DFT results

[r2SCAN+rVV10] SrHfO3 in the perovskite structure with 1 Nb and 1 N substituting for Hf and O, respectively, per 8 f.u., lowest arrangement found, stress-free, space group P1, pseudocubic axes a ≤ b ≤ c (remark: not checked against measurements): a-axis length = 4.058 angstrom, lattice parameter b = 4.063 angstrom, c-axis lattice constant = 4.093 angstrom, V/f.u. = 67.48 Å³, ⟨B–X–B⟩ angle (B = octahedral cation, X = bridging anion) = 158.2 degrees, maximum deviation of the cell angles from 90° = 0.1 degrees
[DFT (LDA)] zinc blende AlN with Mg on 16.7% of the cation sites and Ti on 16.7% of the cation sites, stress-free, one quasi-random Al32Mg8Ti8N48 cell (remark: not checked against measurements): cell length a = 4.425 angstrom
[DFT-PBEsol] rock salt GaN with Lu on 16.7% of the cation sites, stress-free, one quasi-random Ga40Lu8N48 cell (remark: not checked against measurements): cell length a = 4.325 angstrom
[DFT-PBEsol] polar orthorhombic (Pca21) ZrO2 with Gd on 3.12% of the cation sites and F on 1.56% of the anion sites, stress-free, one quasi-random Zr31GdO63F cell (remark: not checked against measurements): cell length a = 5.267 angstrom, lattice constant b = 5.062 angstrom, c-axis lattice parameter = 5.086 angstrom